PBE+D3(BJ) run on ordered InSe0.75S0.25 in P3m1 finished: density = 5.284 g/cm³, mean distance to the nearest neighbour = 2.630 Å, lattice constant a = 3.996 Å, lattice constant c = 33.10 Å, mean distance from the In site to its 4 nearest neighbours = 2.671 Å
PBE+D3 run on Ga2Al2B3As7 in I-4m2, at 2.5 GPa finished: mean electron mass = 0.31 electron masses
DFT (LDA) run on In2TeP in Imma, pressurized to 8 GPa finished: calculated band gap = 0.0 eV
DFT (LDA) run on Fe4Co3Ni in Cmmm, -1.5% biaxial strain in the (001) plane finished: net moment = 2.0 μB per atom
PET-OMat-S+D3(BJ) (machine-learned potential) run on ordered Ba0.5Sr0.5HfO3 in P4/mmm, under biaxial strain of +2% in the (001) plane, other dimensions fixed finished: energy relative to the unstrained cell = 13.99 meV/atom, mean in-plane stress, positive in tension = 7.423 GPa
AM05 run on Pt2Al3 in P-3m1 finished: volume = 16 Å³ per atom
HSE06@PBE run on HgMg2SeTe2 in Imm2 finished: calculated band gap = 1.8 eV
WC run on Li2BiNbO6 in R3, in the Li2TaNbO6 lattice finished: calculated smallest direct gap = 1.936 eV
SCAN run on ordered PtS0.75Se1.25 in P3m1, P3m1 configuration, 38% heteroatomic pairs (remark: doubtful: it includes the strain energy of another functional's geometry) finished: energy of formation = -0.5 eV per atom
DFT (r2SCAN) run on ZnCd2Hg3S3Te3 in Cm, biaxially strained by +0.5% in the (001) plane finished: volume = 29 Å³ per atom
DFT (r2SCAN) run on Sr2RuSnO6 in P4/mmm, at 8 GPa (remark: not the ground state; doubtful) finished: spin polarisation near the Fermi level = -91.58 %, largest spin moment on one atom = 1.441 μB
DFT (PBE) run on TaNbC2 in Pmm2 (remark: doubtful: it includes the strain energy of another functional's geometry) finished: energy relative to the P-6m2 order = 0.145 meV/atom
PET-OMat-S (machine-learned potential) run on TaRe2 in I4/mmm finished: energy of formation = -0.1 eV per atom
DFT (r2SCAN) run on cubic Laves phase ThRu2, under biaxial strain of +2% in the (001) plane, other dimensions fixed finished: lowest optical phonon at the zone centre (negative if imaginary) = 32.79 cm⁻¹
DFT (r2SCAN) run on Cu4InBi in P-6m2 finished: energy of formation = 0.3 eV per atom
DFT (PBE) run on SiGe in I-4m2, -2.4% biaxial strain in the (001) plane finished: calculated smallest direct gap = 0.735 eV